Within HSE06-D3(BJ)//r²SCAN+rVV10, the etch step (*Si)SiF3 + HCl(g) → *SiH + SiClF3(g) (HCl breaking the last Si-Si back bond; once the site has reacted with 2 HF) on H/Si(110) at a coverage of one H on every top-layer Si atom (1.25 nm² cell) (remark: its k-points omit Γ, so the gap may be too wide) is found to have a calculated gap of the thin slab with its surface states (before the step) of 2.50 eV, a highest occupied level of the slab (before the step, relative to vacuum) of -5.80 eV, a lowest unoccupied level of the slab (before the step, relative to vacuum) of -3.30 eV and a calculated gap of the thin slab with its surface states (at the transition state) of 2.06 eV.

Within HSE06-D3(BJ)//r²SCAN+rVV10, the etch step (*O)3Si(OSi(CH3)3) + HF(g) + HF(g) → (*O)2SiF(OSi(CH3)3) + *OH + HF(g) (HF breaking the Si-O back bond, with a second HF as the proton's relay) on amorphous SiO2 bearing 2.1 trimethylsiloxy groups and 2.1 OH groups per nm² (at the Si that starts bonded to O at 1.60, O at 1.60, O at 1.66 and O at 1.66 Å, whose 1.66 Å bond breaks, 1.45 nm² cell) (remark: one patch of a glass that a learned potential made; one site of one small amorphous model; the reference surface relaxed to a lower form) is found to have a calculated gap of the thin slab with its surface states (before the step) of 6.56 eV, a highest occupied level of the slab (before the step, relative to vacuum) of -7.63 eV, a lowest unoccupied level of the slab (before the step, relative to vacuum) of -1.07 eV, a calculated gap of the thin slab with its surface states (at the transition state) of 6.48 eV, a calculated gap of the thin slab with its surface states (after the step, with any gaseous product gone) of 6.65 eV and a highest occupied level of the slab (after the step, with any gaseous product gone, relative to vacuum) of -7.51 eV.